First-principles data

r2SCAN run on NbRh4Ga3 (space group P2_1/m, #11) finished: modulus of elasticity in shear = 73 GPa, E = 197 GPa
r2SCAN+rVV10 run on Na2TaNbTe4 (space group P-6m2, #187) finished: modulus of elasticity in shear = 34 GPa, E = 85 GPa
r2SCAN+rVV10 run on La4Ir9Si2 (space group P-3m1, #164) finished: modulus of elasticity in shear = 77 GPa, E = 205 GPa
r2SCAN run on ThGeO4 (space group I41/amd) finished: modulus of elasticity in shear = 56 GPa, E = 152 GPa
r2SCAN run on CeHf2N4 (space group Cmcm, #63) finished: modulus of elasticity in shear = 122 GPa, E = 309 GPa
r2SCAN run on Ti3NbC2N2 (space group R-3m, #166) finished: modulus of elasticity in shear = 203 GPa, E = 494 GPa
r2SCAN run on Si4TeSe7 (space group P2, #3) finished: modulus of elasticity in shear = 16 GPa, E = 40 GPa
r2SCAN run on BiGeSbO6 (space group P312, #149) finished: modulus of elasticity in shear = 75 GPa, E = 193 GPa
r2SCAN run on SrNiIrGaGe (space group P4/nmm) finished: modulus of elasticity in shear = 34 GPa, E = 92 GPa
r2SCAN run on Lu5MgAl5SiO18 (space group P21) finished: modulus of elasticity in shear = 129 GPa, E = 323 GPa
r2SCAN run on aluminum fluoride (AlF3) (space group P-1, #2) finished: modulus of elasticity in shear = 64 GPa, E = 133 GPa
r2SCAN+rVV10 run on Rh3Bi4 (space group C2/m) finished: modulus of elasticity in shear = 32 GPa, E = 86 GPa
r2SCAN run on Ta3Ni4Be2Si2 (space group Immm, #71) finished: modulus of elasticity in shear = 126 GPa, E = 318 GPa
r2SCAN run on SnSi9 (space group Cc) finished: modulus of elasticity in shear = 62 GPa, E = 151 GPa
r2SCAN run on Ba8Sr8Ca7GdMo8O47N (space group P1, #1) finished: modulus of elasticity in shear = 58 GPa, E = 150 GPa
r2SCAN run on KSr2Ti3ON5 (space group P4/nmm, #129) finished: modulus of elasticity in shear = 47 GPa, E = 124 GPa
r2SCAN run on RbNbTeO6 (space group Imma, #74) finished: modulus of elasticity in shear = 90 GPa, E = 217 GPa
r2SCAN run on CaCu5 (space group P6/mmm, #191) finished: modulus of elasticity in shear = 45 GPa, E = 117 GPa
r2SCAN+D4 run on Li2BiSbS4 (space group Pmn2_1, #31) finished: modulus of elasticity in shear = 15 GPa, E = 40 GPa
r2SCAN run on LaYRu4Si4 (space group P4/nmm, #129) finished: modulus of elasticity in shear = 83 GPa, E = 207 GPa
r2SCAN+U run on Ac4Co3MoO12 (space group P2_1/c, #14) finished: modulus of elasticity in shear = 57 GPa, E = 149 GPa
r2SCAN run on Mg3Co6IrZnP6 (space group R-3m, #166) finished: modulus of elasticity in shear = 117 GPa, E = 290 GPa
PBEsol run on Hf3GaPb2B3 (space group P321) finished: modulus of elasticity in shear = 81 GPa, E = 200 GPa
r2SCAN+U run on BaLa2NiO5 (space group P-421m) finished: modulus of elasticity in shear = 41 GPa, E = 108 GPa
r2SCAN+rVV10 run on Bi3InO6 (space group R-3, #148) finished: modulus of elasticity in shear = 32 GPa, E = 85 GPa
r2SCAN+U run on Al7TiMo8O24 (space group Pm, #6) finished: modulus of elasticity in shear = 59 GPa, E = 152 GPa
r2SCAN run on Re7OsAl8Si8 (space group I4mm, #107) finished: modulus of elasticity in shear = 167 GPa, E = 402 GPa
r2SCAN+rVV10 run on La2SnBi (space group Cmcm) finished: modulus of elasticity in shear = 28 GPa, E = 72 GPa
r2SCAN run on AgTaS3 (space group Pnma, #62) finished: modulus of elasticity in shear = 14 GPa, E = 37 GPa
r2SCAN run on Co3Rh4Ge (space group I4/mmm) finished: modulus of elasticity in shear = 66 GPa, E = 181 GPa
r2SCAN run on MgCdSi2P4 (space group I-4, #82) finished: modulus of elasticity in shear = 40 GPa, E = 104 GPa
r2SCAN+rVV10 run on Hg3Se2S (space group Cc) finished: modulus of elasticity in shear = 13 GPa, E = 35 GPa